DFT results

Compound  Symmetry  Case  Functional  Remark  Result  observed
Al6PAs5  P3m1  In substituting for Al (site 5 of 6), 1 in 18  HSE06@PBE  -  computed largest eigenvalue gap in the neighborhood of the Fermi level 1.974 eV; computed energy gap between occupied and unoccupied states 1.974 eV  -
ordered SnS₁.₅Se₀.₅  Ima2  Fe incorporated on the Sn sublattice (next to 5 S and 1 Se), site fraction 1/8  PBEsol0  -  computed largest eigenvalue gap in the neighborhood of the Fermi level 1.711 eV; computed energy gap between occupied and unoccupied states 1.711 eV; net spin magnetisation per cell 2 μ_B; maximum site-projected spin moment 2.493 μ_B  -
alpha-cristobalite SiO₂  -  neutral Si vacancy, 24-atom supercell  HSE06@PBE  -  computed largest eigenvalue gap in the neighborhood of the Fermi level 3.944 eV; computed energy gap between occupied and unoccupied states 1.752 eV; net spin magnetisation per cell 4 μ_B; maximum site-projected spin moment 0.559 μ_B  undoped SiO2 (phase not stated): band gap = 9.0 eV (300 K)
ordered Sc₀.₇₅In₀.₂₅N  Cmmm  Mg incorporated on the In sublattice, site fraction 1/4  DFT (LDA)  -  computed largest eigenvalue gap in the neighborhood of the Fermi level 0.637 eV; computed energy gap between occupied and unoccupied states 0.000 eV  -
NaCrS2  R-3m  Cl substituting for S, under -3% of biaxial strain in the (0001) plane, 1 in 14  HSEsol  -  computed largest eigenvalue gap in the neighborhood of the Fermi level 1.738 eV; computed energy gap between occupied and unoccupied states 0.000 eV; net spin magnetisation per cell 22 μ_B; maximum site-projected spin moment 3.270 μ_B  -
Al₂B₃N₅  Cm  Zn incorporated on the Al sublattice (site 1 of 2), site fraction 1/6  hybrid DFT (HSE06)  -  computed largest eigenvalue gap in the neighborhood of the Fermi level 3.892 eV; computed energy gap between occupied and unoccupied states 0.000 eV  -
ReSTe  I-4m2  -  PBE0  -  computed largest eigenvalue gap in the neighborhood of the Fermi level 1.229 eV; computed energy gap between occupied and unoccupied states 1.229 eV  -
H₃OCl  -  S incorporated on the O sublattice in a sheet, site fraction 1/4  DFT-PBEsol  doubtful: it relaxed to a cell whose proportions differ from the given one's by over 8%  computed largest eigenvalue gap in the neighborhood of the Fermi level 5.572 eV; computed energy gap between occupied and unoccupied states 5.572 eV  -